{"compound": "La3Ta2N6", "space_group": "#139", "method": "r2SCAN", "ρ_calc [g/cm³]": 8.57, "signed distance to the hull of all other phases (positive above) [meV atom⁻¹]": -148, "cohesive energy (E_coh) [eV atom⁻¹]": 6.76, "density of states at the Fermi level [per eV per atom]": 0.16}
{"compound": "Ba2CaSn2N2", "space_group": "#11", "method": "r2SCAN", "ρ_calc [g/cm³]": 5.09, "signed distance to the hull of all other phases (positive above) [meV atom⁻¹]": 124, "cohesive energy (E_coh) [eV atom⁻¹]": 3.85, "density of states at the Fermi level [per eV per atom]": 0.16}
{"compound": "BaZnSb2", "space_group": "#62", "experiment": "BaZnSb2 (SrZnBi2 type, I4/mmm): density 6.12 g/cm³ (single crystal, X-ray density, X-ray diffraction)", "method": "r2SCAN", "ρ_calc [g/cm³]": 6.03, "signed distance to the hull of all other phases (positive above) [meV atom⁻¹]": 1, "cohesive energy (E_coh) [eV atom⁻¹]": 2.90, "density of states at the Fermi level [per eV per atom]": 0.076}
{"compound": "Cs3BAsP", "space_group": "#9", "method": "r2SCAN", "ρ_calc [g/cm³]": 3.70, "signed distance to the hull of all other phases (positive above) [meV atom⁻¹]": 0, "cohesive energy (E_coh) [eV atom⁻¹]": 2.97}
{"compound": "Cd2SeS", "space_group": "#160", "method": "r2SCAN", "ρ_calc [g/cm³]": 5.15, "signed distance to the hull of all other phases (positive above) [meV atom⁻¹]": 9, "cohesive energy (E_coh) [eV atom⁻¹]": 2.68}
{"compound": "Cu2MgSiTe3S", "space_group": "Cm", "method": "r²SCAN+rVV10", "ρ_calc [g/cm³]": 4.97, "signed distance to the hull of all other phases (positive above) [meV atom⁻¹]": 88, "cohesive energy (E_coh) [eV atom⁻¹]": 3.59}
{"compound": "Nb3C", "space_group": "#71", "method": "r2SCAN", "ρ_calc [g/cm³]": 7.99, "cohesive energy (E_coh) [eV atom⁻¹]": 6.84, "density of states at the Fermi level [per eV per atom]": 0.72}
{"compound": "Y5TeS5", "space_group": "#12", "method": "r2SCAN", "ρ_calc [g/cm³]": 4.49, "signed distance to the hull of all other phases (positive above) [meV atom⁻¹]": 115, "cohesive energy (E_coh) [eV atom⁻¹]": 5.55, "density of states at the Fermi level [per eV per atom]": 0.35}
{"compound": "LiSrSb", "space_group": "Pnma", "method": "r²SCAN+rVV10", "ρ_calc [g/cm³]": 4.41, "signed distance to the hull of all other phases (positive above) [meV atom⁻¹]": -86, "cohesive energy (E_coh) [eV atom⁻¹]": 3.25}
{"compound": "Fe4Co3", "space_group": "R-3m", "method": "r2SCAN", "ρ_calc [g/cm³]": 8.33, "signed distance to the hull of all other phases (positive above) [meV atom⁻¹]": 89, "cohesive energy (E_coh) [eV atom⁻¹]": 4.80, "density of states at the Fermi level [per eV per atom]": 0.47}
{"compound": "Pt5Ag7", "space_group": "#164", "method": "r²SCAN+D4", "ρ_calc [g/cm³]": 14.98, "signed distance to the hull of all other phases (positive above) [meV atom⁻¹]": 2, "density of states at the Fermi level [per eV per atom]": 0.37}
{"compound": "bismuth tantalate", "space_group": "#52", "experiment": "BiTaO4 (phase not stated): density 9.149 g/cm³ (from XRD lattice parameters)", "method": "r2SCAN", "ρ_calc [g/cm³]": 9.06, "signed distance to the hull of all other phases (positive above) [meV atom⁻¹]": -32, "cohesive energy (E_coh) [eV atom⁻¹]": 6.03}
{"compound": "In8Sn", "space_group": "#139", "method": "r2SCAN", "ρ_calc [g/cm³]": 7.25, "cohesive energy (E_coh) [eV atom⁻¹]": 2.48, "density of states at the Fermi level [per eV per atom]": 0.38}
{"compound": "CaCuSb", "space_group": "P63/mmc", "method": "rev-vdW-DF2", "ρ_calc [g/cm³]": 5.42, "signed distance to the hull of all other phases (positive above) [meV atom⁻¹]": -66, "density of states at the Fermi level [per eV per atom]": 0.05}
{"compound": "B2 HfOs", "method": "r2SCAN", "ρ_calc [g/cm³]": 17.93, "signed distance to the hull of all other phases (positive above) [meV atom⁻¹]": -236, "cohesive energy (E_coh) [eV atom⁻¹]": 8.01, "density of states at the Fermi level [per eV per atom]": 0.13}
{"compound": "Ba3BiO", "space_group": "#221", "method": "r²SCAN+rVV10", "ρ_calc [g/cm³]": 6.68}